First-principles data

Task: estimate the B3LYP-D4/C-PCM result for the first transition state in the aqueous cleavage of the B-O bond of B(OH)2-OSi(OH)3 (a cluster model of borosilicate glass) by HF (6 further explicit waters, etchant at 1 mol/L, associative path; at this point: B-F forms and H transfer).
Answer: B–O distance to the leaving group 1.413 Å, modulus of the imaginary frequency ωi 249 1/cm, length of the forming B–F bond 1.934 Å and entering group–reaction centre–leaving group angle 99 degrees

Task: estimate the r2SCAN result for polar orthorhombic (Pca21) HfO2 with Sr on 3.12% of the cation sites and Nb on 6.25% of the cation sites (stress-free, one quasi-random Hf29Nb2SrO64 cell, uniform polarization reversal through the tetragonal structure) (remark: the same calculation in r2SCAN+rVV10 missed its lab check; real films switch at far lower fields).
Answer: homogeneous-switching coercive field from the path's steepest slope, forward 14.5 MV/cm and ideal coercive field from the steepest point of the switching energy profile, backward 14.0 MV/cm